Computed values

TiPdPtGa (F-43m) | hybrid DFT (HSE06) | formation energy: -0.91 eV per atom
SnTi<sub>2</sub>S<sub>2</sub>Se<sub>4</sub> (C2) | r2SCAN+D3(BJ) | formation energy: -1.03 eV per atom